## Y2Pd2Zn3 [C2/m, no. 12]
r2SCAN meta-GGA results
Y 4d partial density of states at the Fermi level per eV per Y atom: 0.86
Pd 4d partial density of states at the Fermi level per eV per Pd atom: 0.13
Zn 3d partial density of states at the Fermi level per eV per Zn atom: 0.009

## ZnGa6Al [C2/m, no. 12]
r2SCAN meta-GGA results
resistivity–mean free path product along the worst axis: 12.3 ×10⁻¹⁶ Ω m²

## FeTc2O8 [C2/m]
r2SCAN+rVV10 results
principal EFG component V_zz at the Fe site: 5.45 ×10²¹ V/m²
Fe quadrupolar asymmetry parameter η_Q: 0.72
principal EFG component V_zz at the Tc site: 3.08 ×10²¹ V/m²
Tc quadrupolar asymmetry parameter η_Q: 0.23
modulus of the technetium nuclear quadrupole coupling e²Qq/h: 9.59 MHz
highest NQR transition frequency for Tc: 1.59 MHz

## SrCu5As3 [Cmcm]
r2SCAN meta-GGA results
principal EFG component V_zz at the Sr site: 0.97 ×10²¹ V/m²
Sr quadrupolar asymmetry parameter η_Q: 0.07
modulus of the strontium nuclear quadrupole coupling e²Qq/h: 7.16 MHz
highest NQR transition frequency for Sr: 1.19 MHz

## TlCuNpTe3 [Cmcm]
r2SCAN+rVV10 results
principal EFG component V_zz at the Tl site: -4.23 ×10²¹ V/m²
Tl quadrupolar asymmetry parameter η_Q: 0.59
principal EFG component V_zz at the Cu site: -0.25 ×10²¹ V/m²
Cu quadrupolar asymmetry parameter η_Q: 0.67
modulus of the copper nuclear quadrupole coupling e²Qq/h: 1.33 MHz
highest NQR transition frequency for Cu: 0.715 MHz

## Ba3Y3MgSe8 [R-3m, no. 166]
r2SCAN+rVV10 results
volume-normalised absorption cross-section of a small spherical particle in water over 400–700 nm: 1.3 μm²/μm³
volume-normalised absorption cross-section of a small spherical particle in water over 700–1350 nm: 2.6 μm²/μm³

## BaCuZnAl [R3m, no. 160]
r2SCAN meta-GGA results
formation energy: -0.25 eV per atom

## MgNiSnO4 [Imma]
r2SCAN+U results
mean net atomic charge of Mg from Bader analysis: 1.75 e
mean net atomic charge of Ni from Bader analysis: 1.31 e
mean net atomic charge of Sn from Bader analysis: 2.53 e
mean net atomic charge of O from Bader analysis: -1.40 e

## CaSe2O5 [Pbcn]
r2SCAN meta-GGA results
average atomic basin volume of calcium from Bader analysis: 12.2 Å^3
average atomic basin volume of selenium from Bader analysis: 16.2 Å^3
average atomic basin volume of oxygen from Bader analysis: 17.2 Å^3

## Sc4NbRu5 [P4/mmm, no. 123]
r2SCAN meta-GGA results
unscreened free-carrier plasma energy ħω_p: 5.74 eV
lowest bare plasma energy over all polarisations: 4.70 eV
energy of the lowest plasmon mode: 11.24 eV
total solar absorptance of an opaque surface: 43 %
light transmittance τ_v of a 10 nm layer: 25 %
width of the energy range where the principal components of Re ε differ in sign: 0.00 eV

## Nb2Te3O11 [P21212, no. 18]
r2SCAN meta-GGA results
number of 2p electrons per oxygen atom in filled states: 4.9
occupied O 2p band center relative to the valence band maximum: -2.87 eV

## CeAm2N3 [Immm, no. 71]
r2SCAN meta-GGA results
average interband ε₂ between 800 and 2500 nm: 18

## TiNiRuIr [Pmmm, no. 47]
r2SCAN meta-GGA results
volume-normalised absorption cross-section of a small spherical particle in water over 400–700 nm: 6.9 μm²/μm³
volume-normalised absorption cross-section of a small spherical particle in water over 700–1350 nm: 3.3 μm²/μm³

## Ba2Sr2BiSbO [I4mm, no. 107], antimony-121 Mössbauer spectra
r2SCAN+rVV10 results
δ_IS (Sb, rel. to InSb): 1.50 mm/s
quadrupolar coupling constant at the Sb nucleus: 0.24 mm/s
principal EFG component V_zz at the Sb site: -0.56 ×10²¹ V/m²
Sb quadrupolar asymmetry parameter η_Q: 0.00

## Ga8BiAs7 [F-43m, no. 216]
HSE06 hybrid DFT results
calculated E_gap: 0.57 eV

## Y2Cu3AuGa4 [P-4m2]
r2SCAN meta-GGA results
resistivity–mean free path product along the worst axis: 13.3 ×10⁻¹⁶ Ω m²